{"compound": "SiH transfer from adsorbed cyclo[C(CH2CH3)(SiH)CHCHCHCH] to the Si-terminated IrSi(011) surface (axes b < a < c) to leave adsorbed EtCp", "method": "rev-vdW-DF2", "remark": "this method missed its lab check; no saddle, as the path falls straight to the products", "ΔE_max of the proposed path vs. adsorbed reactant [eV]": 0.49}
{"compound": "Si(100)-(2×1), with one F on each dimer atom", "system": "etch step (*Si)2(*SiF)Si• + HBr(g) → (*Si)2(*SiF)SiBr + H(g) (the dangling bond taking Br from HBr), 1.18 nm² cell", "method": "HSE06-D3(BJ)//r2SCAN+rVV10 with a CCSD(T) cluster correction", "remark": "this method missed its lab check on barriers; semilocal DFT tends to lower or remove radicals' barriers", "E(TS) − E(adsorbed state) [eV]": 0.83, "energy of the TS referenced to the separated reactants [eV]": 0.54, "reverse activation energy from the adsorbed products [eV]": 0.25, "overall barrier including desorption (largest rise from any state to a later one) [eV]": 0.83}
{"compound": "gas-phase abstraction reaction of H atoms with Nb(CH3)3Cl2 to give Nb(CH3)3Cl and HCl", "method": "PW6B95-D3(BJ)//ωB97X-D3(BJ)", "remark": "the same calculation in ωB97M-V missed its lab check on transition metals' reaction enthalpies", "ΔH_rxn at 298 K [kJ mol⁻¹]": -53.6}
{"compound": "amorphous In-Ga-Zn-O (In:Ga:Zn = 3:1:1)", "system": "In atom (bonded to 7 O; to 6 O without the defect; 3.52 Å from the defect) at interstitial H (charge -1; as H on metal; nearest metals Zn at 1.6 Å, Zn at 1.7 Å, In at 2.6 Å, In at 2.7 Å and In at 3.5 Å)", "method": "LAK on r2SCAN geometries", "remark": "such values missed their lab check, which had only other elements; a learned potential made the glass; usually not the lowest form at this charge; includes a lasting rearrangement of the glass", "indium-115 quadrupolar coupling C_Q [MHz]": -204}
{"compound": "amorphous In-Ga-Zn-O (In:Ga:Zn = 3:1:2)", "system": "O atom (bonded to 4 In; 2.96 Å from the defect) at interstitial H (charge -1; as H on metal; nearest metals Ga at 1.8 Å, In at 1.8 Å, Zn at 2.9 Å, In at 3.0 Å and In at 3.3 Å)", "method": "LAK on r2SCAN geometries", "remark": "such values missed their lab check; a learned potential made the glass; usually not the lowest form at this charge", "¹⁷O QCC (C_Q) [MHz]": 1.23}
{"compound": "SiO2 on Si(110)", "system": "Si atom (bonded to 3 O at 1.62 to 1.63 Å and 1 Si at 2.55 Å; 1.3 Å from the defect's centre; 5.3 Å into the amorphous SiO2 from the interface) at an O vacancy (charge 0; 5.5 Å into the amorphous SiO2 from the interface) in a stack", "method": "PBEsol ΔSCF on HSE06 geometries", "remark": "atoms' shifts narrowly missed their lab check; one small model of the interface; the frozen core made Si's shifts 12% too large in test molecules; includes this model's interface dipole", "Si 2p binding energy shift with respect to the average in the interior of defect-free silicon [eV]": 3.27, "ΔE_init(Si 2p) relative to the mean binding energy inside the defect-free Si [eV]": 1.47, "total minus initial-state Si 2p binding energy shift, both relative to the interior average of the defect-free Si [eV]": 1.80}
{"compound": "amorphous Al2O3 bearing 7.2 fluorine atoms per square nanometer", "system": "C atom (bonded to 3 H and In, and to Al of the surface) of intact adsorbed InMe3, areal coverage of 0.90 per square nanometer", "method": "r2SCAN on r2SCAN+rVV10 geometries", "remark": "one small patch, and a learned potential made the glass; the surface is metastable, as it has a lower form; at best metastable, as a reacted form is lower; a bond of the surface opens", "ground-state q_Bader(C) [e]": -0.72, "Bader charge on C in the core-hole state, including the charge of the hole [e]": -1.38, "gain in QTAIM electron population of the adsorbate due to the core hole (exaggerates the charge transfer)": 0.14}
{"compound": "oxidation by aqueous HO2⁻ of the Si–H bond in silicon modeled as a Si(SiH3)3–H cluster", "system": "3 additional explicit water molecules, 1 M etchant, stepwise oxidation", "method": "LC-ωPBE-D3(BJ)/SMD//B3LYP-D4", "remark": "this method missed its lab check", "G(reactant complex) − G(separated reactants) at 25 °C [kJ mol⁻¹]": 24.8, "relative Gibbs energy of TS1 (Si-O formation, 25 °C, separated reactants taken as zero) [kJ mol⁻¹]": 42.3, "free energy ΔG of the reaction intermediate referenced to infinitely separated reactants (adduct, 25 °C) [kJ mol⁻¹]": 33.6, "TS2 free energy relative to the sum of the isolated reactants (H-O forms as Si-H and O-O break with H transfer, T = 25 °C) [kJ mol⁻¹]": 115.6, "free energy of the product complex with respect to the isolated reactants at 25 °C [kJ mol⁻¹]": -405.8}
{"compound": "SiH4 on unpassivated, bare Ru(0001)", "system": "coverage 0.99 per nm², reacted: split into SiH (on Ru) and 3 × H (on Ru), 3 Si-H bonds opened", "method": "r2SCAN+rVV10", "length of the shortest adsorbate-to-surface Si-Ru bond [angstrom]": 2.35, "length of the shortest adsorbate-to-surface H-Ru bond [angstrom]": 1.67}
{"compound": "rs-Al0.83Sc0.17N with 16.7 cation% Lu", "system": "σ = 0, single SQS configuration, Al32Sc8Lu8N48", "method": "r2SCAN+rVV10", "mean q_B(Al) [e]": 2.52, "mean q_B(Sc) [e]": 1.89, "mean q_B(Lu) [e]": 1.94, "mean q_B(N) [e]": -2.32}
{"compound": "clean AlN(10-10) slab", "system": "F atom (in F4W; bonded to W; F-W 1.83 Å) of reacted WF6 (split into F4W (on Al and N) and 2 × F (on Al)), areal coverage of 1.08 per square nanometer", "method": "r2SCAN on r2SCAN+rVV10 geometries", "remark": "other products may be lower", "ground-state q_Bader(F) [e]": -0.56, "Bader charge on F in the core-hole state, including the charge of the hole [e]": 0.05, "gain in QTAIM electron population of the adsorbate due to the core hole (exaggerates the charge transfer)": 0.42}
{"compound": "aqueous cleavage of the Si-O bond of SiH-O at a corner of the cage Si4O6, whose other corners bear H (a cluster model of hydrogen silsesquioxane) by acid hydrolysis with H3O⁺", "system": "3 additional explicit water molecules, 1 M etchant, associative mechanism", "method": "ωB97M-V/SMD//B3LYP-D4", "remark": "this method missed its lab check; probably too high, as the hydronium must stay beside the bond", "gas-phase electronic contribution to ΔG‡ at 25 °C [kJ mol⁻¹]": -12.3, "continuum solvation term of the activation Gibbs energy ΔG‡ at 25 °C [kJ mol⁻¹]": 15.7, "ZPE contribution to ΔG‡ at 25 °C [kJ mol⁻¹]": 2.3, "thermal correction to ΔH‡ at 25 °C (ZPE not included) [kJ mol⁻¹]": -2.9, "−TΔS contribution to ΔG‡ at 25 °C [kJ mol⁻¹]": 59.8}
{"compound": "substitutional Ge (Si site, 4.2 Å deep) in Si-terminated RhSi(011) (MnP prototype)", "system": "b < a < c setting", "method": "rev-vdW-DF2", "remark": "this method missed its lab check on pure metals", "energy to replace one silicon atom with germanium using the elemental solids as reservoirs [eV]": 0.63}
{"compound": "amorphous In-Ga-Zn-O (In:Ga:Zn = 2:3:1)", "system": "Ga atom (neighbours O at 1.84, 1.84 and 1.94 Å; nearest metal Ga at 3.14 Å; 1.8 Å from the defect) with the most spin in its sphere at an O vacancy (charge +1; the missing O was bonded to 2 In and 1 Ga; nearest metals Ga at 1.8 Å, In at 2.5 Å, In at 2.5 Å, Zn at 2.9 Å and Ga at 3.0 Å)", "method": "HSE06 on r2SCAN geometries", "remark": "not checked against measurements; a learned potential made the glass; it may ionize in a larger cell; this method's Ga and In couplings were 30 to 70% too small in two measured radicals; the isotropic part lacks core polarization; this form is never the stable one in HSE06", "⁶⁹Ga Fermi-contact hyperfine constant [MHz]": 2669, "smallest-magnitude principal value of the ⁶⁹Ga hyperfine tensor [MHz]": 2604, "⁶⁹Ga hyperfine coupling A_yy (intermediate-magnitude principal value) [MHz]": 2607, "principal value of A(⁶⁹Ga) with the largest magnitude [MHz]": 2796}
{"compound": "gas-phase ligand exchange Rh(cod)Cp + AlH3 → RhH(cod) + AlH2Cp", "system": "cod: 1,5-cyclooctadiene", "method": "ωB97M-V//ωB97X-D3(BJ)", "remark": "not checked against measurements; one step's saddle wasn't found in DFT", "H(TS) − ΣH(isolated starting reactants) at 298 K for step 1 of 2 on the singlet path [kJ mol⁻¹]": 9.2}
{"compound": "zinc blende GaN with In on 4.17% of the cation sites", "system": "stress-free, one quasi-random Ga46In2N48 cell", "method": "PBEsol", "remark": "not checked against measurements", "total energy difference with respect to the wurtzite phase [meV per formula unit]": 11.7}
{"compound": "gas-phase dissociative electron attachment e⁻ + Mo(O)Me → MoO⁻ + CH3", "method": "ωB97M-V//ωB97X-D3(BJ)", "remark": "not checked against measurements; a ground state's spin is unsure", "thermochemical threshold E_th(0 K) [eV]": 1.70}
{"compound": "borophosphosilicate glass with three B and two P to 14 Si (modelled as Si28B6P4O75)", "system": "reaction P-O + H2O → P-OH + H-O of one molecule with one P-O bond, at one 1.57 Å bond picked for a low transition state, with the attacked P bonded to 4 O, and the leaving O to 1 P and 1 Si at an angle of 128° to the bond", "method": "r2SCAN+rVV10", "remark": "this method missed its lab check on reaction energies; the glass is a bond-switching model", "reaction energy ΔE referenced to the isolated molecule and the bare glass, negative if favorable [eV]": -0.31}
{"compound": "adsorbed O atom on Al3Ti(110) with Al termination", "system": "lowest-energy site at a coverage of 1.4 O/nm²", "method": "RPBE on rescaled rev-vdW-DF2 geometries", "remark": "the same calculation in rev-vdW-DF2 missed its lab check on pure metals", "oxygen chemisorption energy (gas reference: H2O minus H2, exothermic negative) [eV]": -1.54}
{"compound": "the aqueous cleavage of the Si-N bond of Si(NHSiH3)F2-NHSiH3 (a cluster model of silicon nitride) by acid hydrolysis with H3O⁺", "system": "3 further explicit waters, etchant at 1 mol/L, associative path", "method": "B3LYP-D4/C-PCM", "remark": "this method missed its lab check; ωB97M-V's Si-N barriers are far below those from measured etch rates", "free energy difference at 25 °C between the two points that fix the ωB97M-V barrier (upper minus lower) [kJ mol⁻¹]": 58.4}
{"compound": "single Ir atom adsorbed on TiN(111) with a complete O overlayer at the bulk-continuation N sites", "method": "rev-vdW-DF2", "remark": "the same calculation in r2SCAN+rVV10 missed its lab check on barriers; the adatom is metastable, as it's lower once it enters or rearranges the surface; it may sink or react before it hops; an idealized termination", "adatom migration barrier for hopping in the most favorable direction [eV]": 0.755}
{"compound": "the gas-phase reaction Te(iPr)2 + HF → Te(iPr)F + C3H8", "method": "CCSD(T)//PBE0-D3(BJ)", "remark": "not checked against measurements; the barrier from the reactants' complex may be much higher", "single-step enthalpy barrier at 298 K from separated reactants [kJ mol⁻¹]": 225.4}
{"compound": "hydroxylated monoclinic HfO2(-111), with 2.3 terminal OH and 2.3 bridging OH per nm²", "system": "band of the antisymmetric C-H stretch of CH3 bonded to Si (mixed with the antisymmetric C-H stretch of CH3 bonded to N; 5 modes per cell) at the reacting site after the step O-H* + SiMe2(NMe2)2 → O-SiMe2(NMe2)* + HNMe2, 1.3 nm² cell", "method": "r2SCAN+rVV10", "remark": "the product may have lower forms", "mean internuclear distance r of the bonds taking part in the stretch [angstrom]": 1.095, "interatomic force constant along the bond axis, from the Cartesian Hessian [eV/Å²]": 29.9, "portion of the band attributable to the stated motion [%]": 75}
{"compound": "NiCl2 bulk", "space_group": "R-3m", "system": "etch reaction NiCl2(s) + NH3(g) → NiCl(NH2)(g) + HCl(g)", "method": "HSE06-D3(BJ)//r2SCAN+rVV10", "remark": "only r2SCAN+rVV10 has a lab check's verdict", "overall reaction energy per atom removed [eV]": 3.54}